According to DFT-PBEsol, Cd$_{2}$Hg$_{2}$ZnSe$_{5}$ in No. 119 has an elastic constant C33 of 67.66 GPa, an elastic constant C44 of 24.01 GPa and a Poisson's ratio (Hill average) of 0.361.
At the DFT-PBEsol level, Hf$_{3}$TaPt$_{4}$Si$_{4}$ in No. 6 shows a volume of 15.5 Å³ per atom.
According to DFT-r2SCAN, an ultrathin sheet of InSb$_{2}$Se in No. 160 (3L) (remark: doubtful) has a work function of 5.39 eV.
According to DFT (LDA), HfZrTi$_{2}$Te$_{8}$ in No. 12 (remark: doubtful) has a density of states within about 0.4 eV of the Fermi level of 0.447 states/eV per atom.
According to DFT-r2SCAN, the (11$\bar{2}$0) surface of AlSnS$_{2}$ in No. 166 (6.9 Å thick) has a mean distance to the nearest neighbour of 2.409 Å, a distance between the film's outermost nuclei of 6.303 Å and a shortest distance between two atoms of 2.254 Å.
According to BLYP, the (110) surface of Heusler Ni$_{2}$CuSb (8.3 Å thick) has a surface energy of 0.58 J/m².
According to DFT-r2SCAN, CsRu2AsP in Cmcm has a volume of 23.8 Å³ per atom.
According to PET-OMAD-S (machine-learned potential), Pd2Au4In5Sn3 in P1 has an elastic Debye temperature of 140.2 K.
At the DFT-r2SCAN level, the Ge$_{\mathrm{As}}$ defect in BaRu$_{2}$AsP in No. 107 (1 of 5 replaced) shows a lattice constant a of 4.101 Å, a lattice constant c of 12.29 Å, a mean distance from the doped site to its 4 nearest neighbours of 2.438 Å and a change in volume per atom of -0.100 %.
At the TM level, the Zn$_{\mathrm{Al}}$ defect (9-fold site) in LaIrAl$_{6}$ in No. 123 (1 of 24 replaced) (remark: doubtful: it includes the strain energy of another functional's geometry) shows a substitution energy of 0.57 eV.
According to r²SCAN+D3(BJ), Cl substituting for S (site 3 of 3) in Hg6S5Te in C2 (1 in 15) (remark: doubtful) has a substitution energy of 0.40 eV.
According to MS1, the (11$\bar{2}$0) surface of LaYGeSe in No. 160 (8.4 Å thick) has a density of states within about 0.2 eV of the Fermi level of 0.429 states/eV per atom.
At the DFT-PBEsol level, Ba$_{5}$Ca in No. 123 shows a density of states within about 0.4 eV of the Fermi level of 1.457 states/eV per atom.
At the r²SCAN+D3(BJ) level, Rh$_{3}$GeBi$_{2}$ in No. 36 shows a density of states within about 0.4 eV of the Fermi level of 0.495 states/eV per atom.
At the DFT-PBEsol level, B2 NiMn in Pm-3m shows a density of states within about 0.4 eV of the Fermi level of 0.803 states/eV per atom, a spin polarisation near the Fermi level of -40.88 % and a largest spin moment on one atom of 3.425 μB.
According to mTASK, the neutral Si$_{\mathrm{Au}}$ defect (site 4 of 4) in Ca$_{3}$Au$_{8}$Si$_{3}$ in No. 2 (cell size N$_{atoms}$ = 28) has a density of states within about 0.4 eV of the Fermi level of 0.294 states/eV per atom.
At the DFT (LDA) level, a neutral Br interstitial in KSnBr3 in Cmcm (30-atom cell) shows a computed widest gap near the Fermi level of 1.770 eV and a computed gap between filled and empty levels of 0.000 eV.
At the HISS level, the (11$\bar{2}$0) surface of Hf$_{2}$Ta$_{2}$CN$_{3}$ in No. 164 (7.7 Å thick) (remark: doubtful: it includes the strain energy of another functional's geometry) shows a surface energy of 2.95 J/m².
According to DFT-PBEsol, FeRhS$_{4}$ in No. 14 has an elastic Debye temperature of 598.6 K.
At the DFT (LDA) level, Se substituting for As (site 1 of 2) in Y4As3Sb in Cmmm (1 in 12) shows a density of states within about 0.4 eV of the Fermi level of 0.148 states/eV per atom.
At the BEEF-vdW level, the Lu$_{\mathrm{La}}$ defect in LaTi$_{2}$Rh$_{2}$ in No. 139 (1 of 5 replaced) shows a density of states within about 0.4 eV of the Fermi level of 0.933 states/eV per atom.
According to DFT-HSE06, the Ge$_{\mathrm{Al}}$ defect (5-fold site) in LaCoAl$_{6}$ in No. 123 (1 of 24 replaced) has a density of states within about 0.4 eV of the Fermi level of 0.273 states/eV per atom.
At the DFT-r2SCAN level, ZrTi$_{3}$Cu$_{2}$Au$_{6}$ in No. 107 shows a density of states within about 0.4 eV of the Fermi level of 0.457 states/eV per atom, a spin polarisation near the Fermi level of 37.82 %, a largest spin moment on one atom of 0.668 μB and an energy of mixing from Zr2CuAu3 and Ti2CuAu3 in the P4mm structure of 3.688 meV/atom.
At the DFT-HSE06 level, the O$_{\mathrm{F}}$ defect (site 2 of 6) in a sheet of ZnBi$_{2}$F$_{12}$ (O doping level: 2.78%) shows an electron affinity of 7.55 eV.